DFT results

At the HSE06 + one-dimensional multiphonon theory level, the Mg-Si pair (Mg<sub>Si</sub>–Si<sub>C</sub>) in 4H-carborundum (space group P6<sub>3</sub>mc, no. 186) (on the quasi-cubic site of C and the quasi-cubic site of Si, net spin 1 μB at charge -1 and 0 μB at charge -2) (remark: the pair isn't bound at some charges; depends on where the coupling is taken; such values missed their lab check badly, and real capture can be far faster) shows an electron-capture cross section of the -1 charge state at 300 K, direct multiphonon process of 1e-19 cm², an electron-capture cross section of the -1 charge state at 150 K, direct multiphonon process of 2.3e-20 cm², an electron-capture cross section of the -1 charge state at 450 K, direct multiphonon process of 2.4e-19 cm², a direct multiphonon electron capture coefficient at 300 K for the defect in charge state -1 of 2e-12 cm³/s and a local Arrhenius activation energy of the electron-capture cross-section σ<sub>n</sub> at about 300 K, trap charge -1 before capture of 0.05 eV.

According to HISS + one-dimensional multiphonon theory with HSE06 coupling, the Ge-Pt pair (Ge<sub>Si</sub>–Pt<sub>Si</sub>) in elemental silicon-I (N↑ − N↓ equivalent to 1 μB at q = +1 and 0 μB at q = 0) (remark: the spin is unsure; the pair isn't bound at some charges; the carrier changes its orbital on the way; from an extrapolated curve; such values missed their lab check badly, and real capture can be far faster) has a direct nonradiative multiphonon hole capture cross section at T = 300 K, initial charge state 0 of 7.4e-17 cm².

At the DD-r2SCAN + one-dimensional multiphonon theory with HSE06 coupling level, the Cd-Mg pair (Cd<sub>Ga</sub>–Mg<sub>Ga</sub>) in hexagonal gallium mononitride (N↑ − N↓ equivalent to 2 μB at q = 0 and 1 μB at q = -1) (remark: from an extrapolated curve; near or past the s-wave limit, so it only shows fast capture; such values missed their lab check badly, and real capture can be far faster) shows a direct nonradiative multiphonon hole capture cross section at T = 300 K, initial charge state -1 of 2.6e-13 cm².

According to r2SCAN + one-dimensional multiphonon theory with HSE06 coupling, the H-O pair (H<sub>i</sub>–O<sub>i</sub>) in monoclinic hafnium(IV) oxide (space group P2<sub>1</sub>/c, no. 14) (spin state with total moment 1 μB for defect charge -2 and 0 μB for defect charge -3, metastable form of the defect at charge -2) (remark: one charge is never the lowest (negative U); the pair isn't bound at some charges; the host also self-traps holes; other routes probably dominate; such values missed their lab check badly, and real capture can be far faster) has a direct nonradiative multiphonon hole capture cross section at T = 300 K, initial charge state -3 of 9.2e-16 cm².

According to HSE06 + one-dimensional multiphonon theory, a Ta-on-Ti substitution in rutile (titanium(IV) oxide) (N↑ − N↓ equivalent to 0 μB at q = +1 and 1 μB at q = 0) (remark: depends on the cell's size; other routes probably dominate; such values missed their lab check badly, and real capture can be far faster) has an electron-capture cross section of the +1 charge state at 300 K, direct multiphonon process of 3.5e-15 cm², an electron-capture cross section of the +1 charge state at 150 K, direct multiphonon process of 5.1e-15 cm², an electron-capture cross section of the +1 charge state at 450 K, direct multiphonon process of 3e-15 cm², a direct multiphonon electron capture coefficient at 300 K for the defect in charge state +1 of 4.3e-08 cm³/s and a local Arrhenius activation energy of the electron-capture cross-section σ<sub>n</sub> at about 300 K, trap charge +1 before capture of -0.01 eV.

At the DD-r2SCAN + one-dimensional multiphonon theory with HSE06 coupling level, the Mg-vacancy pair (Mg<sub>Zn</sub>–V<sub>In</sub>) in indium gallium zinc oxide (InGaZnO<sub>4</sub>) (space group P2/m, no. 10) (with an ordered cation distribution, In sublattice site surrounded by 6 O at 2.19 Å on average, net spin moment 2 μB when the charge is -1 and 1 μB when it is -2) (remark: the same atoms are lower as another defect; from an extrapolated curve; such values missed their lab check badly, and real capture can be far faster) shows an electron-capture cross section of the -1 charge state at 300 K, direct multiphonon process of 1e-18 cm² and a direct nonradiative multiphonon hole capture cross section at T = 300 K, initial charge state -2 of 2.6e-15 cm².

At the r2SCAN + one-dimensional multiphonon theory with HSE06 coupling level, the F-Sn pair (F<sub>O</sub>–Sn<sub>Si</sub>) in quartz (silicon(IV) oxide) (space group P3<sub>2</sub>21, no. 154) (spin state with total moment 0 μB for defect charge +1 and 1 μB for defect charge 0, metastable form of the defect at charge +1) (remark: it has rearranged away from the named sites; such values missed their lab check badly, and real capture can be far faster) shows a direct nonradiative multiphonon hole capture cross section at T = 300 K, initial charge state 0 of 2.4e-18 cm².

At the r2SCAN + one-dimensional multiphonon theory with HSE06 coupling level, the Li-vacancy pair (Li<sub>Ga</sub>–V<sub>O</sub>) in β-gallium sesquioxide (CN(Ga site) = 4 O at 1.84 Å on average, CN(O site) = 3 Ga at 1.91 Å on average, total moment 1 μ_B in the +1 charge state and 0 μ_B in the 0 charge state) (remark: the host also self-traps holes; from an extrapolated curve; such values missed their lab check badly, and real capture can be far faster) shows a direct nonradiative multiphonon hole capture cross section at T = 300 K, initial charge state 0 of 4e-16 cm².

At the r2SCAN + one-dimensional multiphonon theory with HSE06 coupling level, the Hf-H pair (Hf<sub>Al</sub>–H<sub>i</sub>) in alpha-aluminum(III) oxide (space group R-3c, no. 167) (spin state with total moment 0 μB for defect charge +2 and 1 μB for defect charge +1, metastable form of the defect at charge +2) (remark: one charge is never the lowest (negative U); the pair isn't bound at some charges; one vibration describes it poorly; other routes probably dominate; such values missed their lab check badly, and real capture can be far faster) shows an electron-capture cross section of the +2 charge state at 300 K, direct multiphonon process of 7e-14 cm².